Simulation summary

Calculations on a (110)-cut slab of ScSbSe (roughly 11 angstroms thick, using the ordered phase's crystallographic axes, outermost scandium atoms replaced by indium) with LDA yield a work function of 4.04 eV.

Calculations on a Pb-for-Sn substitution (PbSn) in Cu2CdSnS2Se2 (space group #5) (1 in every 4 substituted) with MS1 (remark: doubtful: it includes the strain energy of another functional's geometry) yield a substitution energy of 0.68 eV.

Calculations on the (100) LaRu2GeP surface (space group #107) (film thickness 6.2 Å) with r²SCAN+SOC yield a work function of 4.00 eV.

Calculations on Pd5CuIn4 (space group #123) with PET-MAD-S 1.6 (machine-learned potential) yield a shear modulus (Hill average) of 26.77 GPa, a Young's modulus (Hill average) of 74.78 GPa, an elastic constant C11 of 126.9 GPa, an elastic constant C12 of 117.2 GPa, an elastic constant C13 of 114.4 GPa and an elastic constant C33 of 139.8 GPa.